formula	symmetry	system	theory	remark	result
diamond-cubic Ge	Fd-3m	Br on Ge's site, charge +1, no free-carrier scattering	HSE06 (partly with r2SCAN force constants) + T-matrix and Boltzmann transport	the same calculation in r2SCAN missed its lab check on dopants that give free carriers; rough, as its electronic state depends on the k-points; rough, as an atom is too loosely held to be harmonic	lattice thermal conductivity at 300 K (1e17 defects/cm³) 66.3 W/(m K); lattice thermal conductivity at 300 K (1e18 defects/cm³) 64.5 W/(m K); lattice thermal conductivity at 300 K (1e19 defects/cm³) 54.5 W/(m K); lattice thermal conductivity at 300 K (1e20 defects/cm³) 30.8 W/(m K); lattice thermal conductivity at 300 K (1e21 defects/cm³) 10.9 W/(m K)
elementary step MoI₃* + * → MoI₂* + I* on tetragonal MoSi₂(112) with Si termination	-	-	RPBE//rev-vdW-DF2	the top lies below the separated reactants or products	activation barrier from the adsorbed reactant -0.03 eV
silicon (100) surface, 2×1 dimer reconstruction, with one hydrogen atom on each dimer atom	-	reaction Ge2H6 → GeH2(GeH3)* + H* (opening one of the surface's Si-Si bonds), 1.18 nm² surface unit cell	HSE06-D3(BJ)//r2SCAN+rVV10	not checked against measurements	reaction energy (from the separated reactants to the adsorbed products) -0.68 eV
InGaZnO₄ (amorphous, low density, 5.53 g/cm³)	-	In atom (bonded to 5 O; to 6 O without the defect; 2.64 Å from the defect) at an O vacancy (charge +2; the missing O was bonded to 3 In and 1 Ga; nearest metals Ga at 2.1 Å, In at 2.3 Å, In at 2.6 Å, In at 2.6 Å and Ga at 3.3 Å)	LAK on r2SCAN geometries	such values missed their lab check, which had only other elements; a learned potential made the glass; includes a lasting rearrangement of the glass	quadrupole coupling C_Q of ¹¹⁵In 427 MHz
isolated system of one neutral potassium atom and one neutral silver atom	-	lowest potential curve found, separated-atom asymptote set to zero	scalar-relativistic Hartree-Fock	not checked against measurements	interaction energy (0.25 Å apart) 9350.4 eV; interaction energy (0.3 Å apart) 6250.9 eV; interaction energy (0.35 Å apart) 4243.8 eV; interaction energy (0.4 Å apart) 2967.0 eV; interaction energy (0.45 Å apart) 2146.6 eV; interaction energy (0.5 Å apart) 1592.9 eV
gaseous MoCl5(OMe)	-	-	PBE0-D3(BJ)	-	shortest Mo-Cl distance (centre to ligand) 2.280 Å; longest Mo-Cl distance (centre to ligand) 2.324 Å; Mo-O distance (centre to ligand) 1.805 Å; intrinsic atomic orbital charge on the central Mo 1.39 e; Bader charge on the central Mo 2.44 e
SiO₂ on the {0001} faces of 4H-SiC (structural model 4)	-	C atom (bonded to 3 Si at 1.79 to 1.80 Å; 2.0 Å from the defect's centre; 3.1 Å into the 4H-SiC from the interface at the C face (000-1) of 4H-SiC) at a Si vacancy (charge -2; spin moment 2 μB; 3.9 Å into the 4H-SiC from the interface at the C face (000-1) of 4H-SiC) in a stack	HSE	one small model of the interface	intrinsic-atomic-orbital (IAO) charge of C (ground state) -1.14 e
wurtzite AlN with 12.5% Li and 25% Hf on the cation sublattice	-	relaxed lattice parameters and positions (zero stress), one Al₃₀Hf₁₂Li₆N₄₈ SQS, no configurational averaging	GGA-PBEsol	the same calculation in r2SCAN+rVV10 missed its lab check	electromechanical coupling kt² 36.1 %
Ta(CH₂)(CH₃)₂Cl₂* dissociation to Ta(CH₃)₂Cl₂* + CH₂* on TaSi₂(101̄2)-Si	-	-	rev-vdW-DF2	the barrier may be far too high, as the path may not begin at the reactant's lowest pose	Ta-C distance in the transition state (breaking bond) 2.66 Å; magnitude of the transition state's imaginary frequency (rigid slab) 224 cm-1; net Bader charge on the adsorbate in the transition state -1.29 e; zero-point correction to the forward barrier 0.02 eV
pristine Cu(111)	-	reaction [C4H9O3P]H* + RuO4 → [C4H9O3P]ORuO2(OH)* at a full inhibitor layer of butylphosphonic acid (bound by BuPO3H2 → PC4H10O3* + ½ H2; 5.4 per nm²), surface cell area 1.48 nm², p = 10 Pa	transition-state theory on optB88-vdW//r2SCAN+rVV10	not checked against measurements; the adsorbed precursor is ionized, so this holds only at about one per cell; with estimated vibrations	Arrhenius activation energy of the reaction from the adsorbed state (250 °C) 1.02 eV; log10 of the rate constant of the reaction from the adsorbed state in s⁻¹ (250 °C) 1.8
amorphous HfO₂ slab terminated by 6.7 F per nm²	-	MoF6 adsorbed, 1.19 nm² surface unit cell	transition-state theory on optB88-vdW//r2SCAN+rVV10	not checked against measurements; includes a rearrangement of the surface; one patch of a glass that a learned potential made; the slab has a lower form	Arrhenius activation energy of molecular desorption (250 °C) 1.19 eV; log10 of the rate constant of molecular desorption in s⁻¹ (150 °C) 3.9; log10 of the rate constant of molecular desorption in s⁻¹ (250 °C) 6.6; log10 of the rate constant of molecular desorption in s⁻¹ (350 °C) 8.4; log10 of the rate constant of molecular desorption in s⁻¹ (450 °C) 9.7
the aqueous equilibrium [B(OH)3] + C2H2O4 ⇌ [B(C2O4)(OH)(H2O)] + H2O	-	ligand, in any protonation state: oxalate	ωB97M-V/SMD//B3LYP-D4 with 12 explicit outer waters	not checked against measurements, and ωB97M-V/SMD's mean absolute error on binding constants is 1.8 log units; a species often fell apart among outer waters	log10 of the equilibrium constant at 25 °C 1.0; standard Gibbs energy of reaction at 25 °C -5.9 kJ/mol